Calculated properties

- Al2BiSb (I-42d): r2SCAN+rVV10 cell volume per atom 30.5 Å³/atom
- Al<sub>2</sub>In<sub>2</sub>Ni<sub>3</sub> (I4/mmm, tetragonal): DFT (r2SCAN) cell volume per atom 14.6 Å³/atom
- Sc5Pt9ZnSn4 (I-4): DFT (r2SCAN) cell volume per atom 18.0 Å³/atom
- In<sub>3</sub>Hf<sub>2</sub>Sc<sub>7</sub>Sr<sub>2</sub>C<sub>3</sub>O<sub>2</sub> (Pmm2, orthorhombic): DFT (r2SCAN) cell volume per atom 19.4 Å³/atom
- ScNaSe<sub>2</sub> (R-3m, rhombohedral): DFT (r2SCAN) cell volume per atom 22.9 Å³/atom
- Mg5Ag9 (P4/mmm): DFT (r2SCAN) cell volume per atom 17.7 Å³/atom
- Ba<sub>4</sub>NaO<sub>4</sub> (I4/m, tetragonal): DFT (r2SCAN) cell volume per atom 23.7 Å³/atom
- RhIn3Te (Pnma): DFT-PBEsol cell volume per atom 24.9 Å³/atom